indium monochloride(001) surface [Cmcm, No. 63], 11.3 Å film
functional: DFT (PBE)
surface energy γ: 0.1 J m⁻²

As4NaScZn4 [P-1, No. 2], neutral Zn vacancy (7-fold site), 30-atom cell, from the pure elements
functional: revPBE
remark: doubtful: it includes the strain energy of another functional's geometry
E_form: 1.0 eV

Ag2CuIn [P3m1, No. 156]
functional: PET-OMAD-S (machine-learned potential)
volume: 17 Å³ per atom

Si6Ti2W(001) surface [C222, No. 21], 12.9 Å film
functional: DFT (PBEsol)
average nearest-neighbor distance ⟨dNN⟩: 2.545 Å
geometric slab thickness excluding atomic radii: 10.88 Å
shortest interatomic distance d_min: 2.517 Å

AsFe2LaN(100) surface [Cmcm, No. 63], 5.8 Å film
functional: DFT (PBEsol)
remark: doubtful
surface energy γ: 1.9 J m⁻²

CdZn5S4Te2 [Cm]
functional: GLLB-SC
remark: doubtful
directional harmonic mean hole mass ⟨1/mh*⟩⁻¹: 0.569 m₀

Co5Ir5Ru2 [P3m1, No. 156]
functional: DFT (PBEsol)
electronic density of states near the Fermi level (within about 0.4 eV): 1.179 states/eV per atom
near-EF spin polarization: -1.60 %
maximum site-projected spin moment: 1.604 μB

ordered Zn0.25Cd0.75O [P-43m, No. 215]
functional: MACE-MPA-0 (machine-learned potential)
K0: 99 GPa